Calculations on a Ga atom (bonded to 5 O; 3.65 Å from the defect) at an O vacancy holding one H (charge -1; as H on metal; the missing O was bonded to 2 In and 2 Zn; nearest metals In at 1.7 Å, Zn at 1.8 Å, In at 2.1 Å, Zn at 2.3 Å and Ga at 3.4 Å) in reduced-density amorphous InGaZnO4 (ρ = 5.24 g cm⁻³) with LAK on r²SCAN geometries (remark: such values missed their lab check; a learned potential made the glass; it may ionize in a larger cell; metals trap two of the electrons, and in HSE06 such forms are almost never as stable as charge +1) yield a ⁷¹Ga quadrupolar coupling constant C_Q of 20.5 MHz.